Simulation summary

Within PBEsol, the tin tungsten oxide SnWO₄ in #109 is found to have a DOS within ~0.4 eV of EF of 0.421 states/eV per atom and a frequency of the highest optical mode at Γ in the computed cell of 707.4 cm⁻¹. Within r2SCAN, In₂La₆CO in #123 is found to have a DOS within ~0.4 eV of EF of 0.555 states/eV per atom. Within PBE, the point defect Sc_Hf in hafnium indium nitride Hf₃InN₄ in #221 (on 1 of 24 sublattice sites) (remark: doubtful) is found to have a DOS within ~0.4 eV of EF of 0.328 states/eV per atom. The point defect Sn_In in ordered Al₀.₇₅In₀.₂₅ in #166 (11.1% Sn-doped, under -1.5% (111) epitaxial strain) was studied in PBEsol, where its DOS within ~0.4 eV of EF equals 0.440 states/eV per atom. Sb substituting for V in VNb2CN2 in P-6m2 (1 in 4) was studied in PBE, where its DOS within ~0.4 eV of EF equals 0.449 states/eV per atom. VFe3N in P4/mmm was studied in r2SCAN (remark: doubtful), where its DOS within ~0.4 eV of EF equals 0.858 states/eV per atom, its spin polarization near the Fermi level equals -43.89 % and its highest spin moment of any atom equals 2.780 μ_B. ordered Sn₀.₂₅Ge₁.₇₅C in #8 was studied in r2SCAN, where its DOS within ~0.4 eV of EF equals 0.115 states/eV per atom. Within PBEsol, the magnesium tin arsenide MgSnAs₂ in #160 (remark: doubtful) is found to have a DOS within ~0.4 eV of EF of 0.121 states/eV per atom. A neutral Si-on-V antisite in A15 V3Si in Pm-3n (32-atom cell) was studied in PBEsol (remark: doubtful: the average over energy may be far from the value at the Fermi level itself, and can even change the other way), where its DOS within ~0.4 eV of EF equals 1.005 states/eV per atom. MoAl5 in P-1 was studied in r2SCAN+D3(BJ)-ATM, where its DOS within ~0.4 eV of EF equals 0.231 states/eV per atom. The point defect O_N (site 6 of 6) in hafnium zirconium titanium nitride Hf₂Zr₃TiN₆ in #156 (O doping level: 5.56%) was studied in PBEsol, where its DOS within ~0.4 eV of EF equals 0.335 states/eV per atom. A neutral Sn interstitial in AgGaSn2O6 in R3 (40-atom cell) was studied in PBE (remark: doubtful: the average over energy may be far from the value at the Fermi level itself, and can even change the other way), where its DOS within ~0.4 eV of EF equals 0.029 states/eV per atom. Within revPBE, Hf substituting for Cu in Cu in Fm-3m (1 in 27) is found to have a DOS within ~0.4 eV of EF of 0.339 states/eV per atom. Within PBE, Sr₅Al₉ intermetallic in #166 is found to have a DOS within ~0.4 eV of EF of 0.457 states/eV per atom. Within vdW-DF, a neutral Cu vacancy in NiCuSi in F-43m (24-atom cell) is found to have a DOS within ~0.4 eV of EF of 0.453 states/eV per atom. orthorhombic NiTiSi was studied in RPBE, where its DOS within ~0.4 eV of EF equals 0.553 states/eV per atom.